We ran HSE06 on r²SCAN+rVV10 geometries on 2H-MoS2 (P63/mmc) containing 2.3×10²¹ cm⁻³ substitutional F_S defects (6.25% of S sites) (bulk layered crystal, periodic array of neutral dopants, at the undoped r2SCAN+rVV10 lattice, site symmetry m, no spin-orbit coupling) (remark: not checked against measurements; another form is close in energy, and other methods may prefer it) and found that its shift on doping of the fourth-lowest level into which the conduction band edge splits (majority spin) is 0.216 eV and its spectral weight of the fourth-lowest level into which the conduction band edge splits (majority spin) is 28 %.
When cubic SiC (3C, F-43m) with 3.12% of the carbon atoms replaced by titanium (1.5×10²¹ cm⁻³) (periodic array of neutral dopants, at the undoped r2SCAN lattice, site symmetry 3m, no spin-orbit coupling) is calculated with TASK on r²SCAN geometries (remark: not checked against measurements; the conduction band edge is ill-defined), the doping-induced energy shift of the fourth-lowest CBM-derived level is 0.961 eV and the spectral weight fraction of the fourth-lowest component of the split conduction band edge is 7 %.
We ran TASK on r²SCAN geometries on Ge (Fd-3m) with O on 1.56% of the Ge sites (6.8×10²⁰ cm⁻³) (periodic array of neutral dopants, at the undoped r2SCAN lattice, site symmetry mm2, no spin-orbit coupling, conduction band edge taken at L) (remark: not checked against measurements; another form is close in energy, and other methods may prefer it; its carriers are neither clearly free nor bound) and found that its doping-induced energy shift of the fourth-lowest CBM-derived level is 0.184 eV and its spectral weight fraction of the fourth-lowest component of the split conduction band edge is 34 %.